Calculated properties

orthorhombic Cu2CdSiS2Te2 [Fmm2, #42] | GGA-PBEsol | harmonic mean of the directional hole effective masses 0.443 mₑ | isotropic shear modulus μ (Hill approximation) 24.11 GPa | VRH Young's modulus 64.49 GPa | νH 0.337 | polycrystalline longitudinal sound velocity 4.275 km/s
tetragonal HfTa2Nb3C6 [P4/mmm, #123] | PET-MAD-S 1.6 (machine-learned potential) | lowest Γ-point phonon frequency excluding acoustic modes (imaginary reported as negative) 65.60 1/cm
monoclinic La2C2N4ClF [Pm, #6] | PET-MAD-S 1.6 (machine-learned potential) | isotropic shear modulus μ (Hill approximation) 32.58 GPa | VRH Young's modulus 85.44 GPa | Γ-point frequency of the computational cell's topmost phonon branch 2013 1/cm | νH 0.311 | polycrystalline longitudinal sound velocity 5.158 km/s | transverse elastic wave velocity in the polycrystal 2.700 km/s
rhombohedral Sc3In2AgSe8 [R3m, #160] | BEEF-vdW (remark: doubtful: the gap is so narrow that the bands may be crossed or inverted) | computed direct band gap 0.090 eV
orthorhombic TaRuAl [Cmcm, #63] | HSE | volume per atom 15.6 A^3/atom
TiNiPt5 [P4/mmm] | HSE12 | volume per atom 15.6 A^3/atom
trigonal Hf2PtS5Se [P3m1, #156] | r2SCAN+D3(BJ)-ATM | volume per atom 21.8 A^3/atom
CoRh3S8 [R-3m] | HSE | average DOS within approximately ±0.4 eV of the Fermi level 0.530 states/eV per atom
trigonal K3ScNb2O8 [P-3m1, #164] | SCAN+rVV10 | harmonic mean of the directional hole effective masses 2.907 mₑ
tetragonal LaPtIn3 [I4mm, #107], under biaxial strain of -2% in the (001) plane | HSE | lowest Γ-point phonon frequency excluding acoustic modes (imaginary reported as negative) 37.44 1/cm
monoclinic CsRb2AuC4N4 [Cc, #9] | PET-MAD-S 1.6 (machine-learned potential) | bulk modulus 15 GPa
trigonal TlGeSbBr6 [P312, #149] | r²SCAN | formation energy from the elements -0.82 eV/atom
orthorhombic BaMgSi [Pnma, #62] | HSE | computed direct band gap 0.371 eV
rhombohedral HfSeH2 [R3m, #160], -2.25% (0001) biaxial strain, out-of-plane dimension fixed | vdW-DF3-opt1 | lowest Γ-point phonon frequency excluding acoustic modes (imaginary reported as negative) 176.6 1/cm
lithium niobate-type zinc metagermanate, +1% uniaxial strain parallel to [11-20] | LDA | E(ε) − E(0) 0.947 meV/atom | longitudinal stress in uniaxial tension (+) or compression (−) 3.264 GPa
BaSrPb4Te6 [C2/m], -3.6% uniaxial strain along [010], other dimensions held | optB88-vdW | computed direct band gap 1.250 eV
cubic LaInF6 [Fm-3m, #225] | WC | harmonic mean of the directional hole effective masses 1.403 mₑ | isotropic shear modulus μ (Hill approximation) 26.02 GPa | VRH Young's modulus 69.92 GPa | C11 188.2 GPa | C12 17.60 GPa
rhombohedral ordered Ga0.25Al0.75N [R-3m, #166], under biaxial strain of -2% in the (0001) plane | PET-MAD-S 1.6 (machine-learned potential) | volume per atom 8.2 A^3/atom
tetragonal Ti3WAu2 [P4/mmm, #123] | TM (remark: doubtful) | highest spin magnetic moment among all atomic sites 0.715 μB
BaSr2CaTe4 [P2/m] | r²SCAN (remark: without LO-TO splitting) | highest Γ-point phonon frequency 166 1/cm
trigonal CaBiPO6 [P312, #149] | r²SCAN | ρ_calc 5.617 g/cm³ | average nearest-neighbour interatomic distance 1.844 Å | lattice constant a 5.079 Å | lattice parameter c 4.977 Å | average of the 6 shortest interatomic distances from the Ca site 2.397 Å
cubic CoIn4 [Pm-3m, #221] | r²SCAN | average DOS within approximately ±0.2 eV of the Fermi level 0.413 states/eV per atom | polarization-averaged intraband plasma energy 4.477 eV | mean ρ0 × λ over crystal directions 16.67 10⁻¹⁶ Ω m²
tetragonal MoPt4 [I4/m, #87] | PET-OMat-S (machine-learned potential) | formation energy from the elements -0.30 eV/atom
hexagonal Nb4ZnSnC2 [P-6m2, #187] | HSE | volume per atom 15.1 A^3/atom
trigonal SnPbSi [P-3m1, #164] | LDA | C33 85.60 GPa | C44 17.67 GPa | νH 0.344 | polycrystalline longitudinal sound velocity 3.192 km/s | transverse elastic wave velocity in the polycrystal 1.558 km/s | Debye temperature from elastic wave velocities 166.1 K
tetragonal MnRh2Al3 [P4/mmm, #123], under biaxial strain of -0.75% in the (001) plane | SevenNet-0 (machine-learned potential) (remark: without LO-TO splitting) | highest Γ-point phonon frequency 364 1/cm
orthorhombic Hf2NbRh6Zn3 [Immm, #71], -0.75% uniaxial strain parallel to [010] | MACE-MPA-0 (machine-learned potential) | lowest Γ-point phonon frequency excluding acoustic modes (imaginary reported as negative) 60.60 1/cm
tetragonal BaFe2C2 [I4/mmm, #139] | SOGGA | lowest Γ-point phonon frequency excluding acoustic modes (imaginary reported as negative) 94.52 1/cm
monoclinic ordered AgAlS0.5Te0.5Se [C2, #5], under biaxial strain of +0.5% in the (001) plane | PET-OMAD-S (machine-learned potential) | volume per atom 24.6 A^3/atom
tetragonal MgZnCuInS4 [I-4, #82] | r²SCAN | lowest Γ-point phonon frequency excluding acoustic modes (imaginary reported as negative) 84.98 1/cm | one-third of the trace of the high-frequency dielectric tensor 5.954 | long-wavelength index of refraction (isotropic average) 2.440
orthorhombic Si6C3SnGe2 [Fmm2, #42] | r²SCAN | ρ_calc 3.800 g/cm³ | average nearest-neighbour interatomic distance 1.971 Å | lattice constant a 8.891 Å | b-axis lattice constant 10.68 Å | lattice parameter c 8.625 Å | Sn–neighbour distance averaged over the 2 closest atoms 2.250 Å
orthorhombic ordered Sn0.25Ge0.75O2 [Immm, #71] | r²SCAN | static dielectric constant 14.6